First-principles data

## TaVP2O10 (P4mm)
WC results
theoretical direct gap Eg,dir: 1.827 eV

## SnPtSSe3 (Pm)
GW (G0W0@r2SCAN) results
theoretical direct gap Eg,dir: 1.748 eV

## AgH2OCl (Pmma), +1% isotropic strain within the (001) plane
HSE results
theoretical direct gap Eg,dir: 2.955 eV
median ħω of optical transitions: 10.35 eV

## MoS3 (Pnma), +2.4% biaxial strain in the (001) plane
r2SCAN+rVV10 results
theoretical direct gap Eg,dir: 1.365 eV

## ordered YSc0.5Al0.5N2 (C2/m), [010] axis strained uniaxially by +2%
HSE results
theoretical direct gap Eg,dir: 2.396 eV

## C7H4BrNO (P21), pressurized to 2 GPa
evGW0@r2SCAN results
theoretical direct gap Eg,dir: 5.139 eV

## ZrS2 (zirconium(IV) sulfide) (Fd-3m)
HSE results
theoretical direct gap Eg,dir: 1.264 eV

## C4HN5 (P21/c)
LDA results
theoretical direct gap Eg,dir: 3.895 eV

## BaPd2S4 (P21/m)
HSE results
theoretical direct gap Eg,dir: 1.972 eV

## SeOF2 (selenium oxydifluoride) (P21/m)
HSE12 results
theoretical direct gap Eg,dir: 6.230 eV

## YVO4 (yttrium orthovanadate) (I41/amd), (100)-plane biaxial strain: +2%, cell clamped out of plane
HSE results
theoretical direct gap Eg,dir: 4.487 eV
hole effective mass (harmonic mean over directions): 4.217 m0
average in-plane stress (σxx + σyy)/2 (tensile > 0): 6.558 GPa
measured: unstrained YVO4 (I41/amd): band gap 3.8 eV

## Sb2AsS2 (C2/m), +0.75% isotropic strain within the (001) plane
HSE06+D3 results
theoretical direct gap Eg,dir: 0.788 eV
energy difference ΔE with respect to the unstrained lattice: 0.571 meV/atom
average in-plane stress (σxx + σyy)/2 (tensile > 0): 0.552 GPa

## BaTeCl (C2/m)
sX-LDA results
theoretical direct gap Eg,dir: 2.025 eV

## ScCuSe2 (R-3m)
HSE results
theoretical direct gap Eg,dir: 2.725 eV
Hill shear modulus: 11.24 GPa
isotropic Young's modulus in the Voigt–Reuss–Hill (VRH) scheme: 31.57 GPa
second-order elastic constant C11: 70.71 GPa
second-order elastic constant C12: 26.03 GPa
second-order elastic constant C13: 43.47 GPa

## C6H11NO5 (P1)
HSE06+D3(BJ) results
theoretical direct gap Eg,dir: 6.765 eV

## ordered MgMo0.75W0.25N2 (Imm2)
mBJ results
theoretical direct gap Eg,dir: 1.830 eV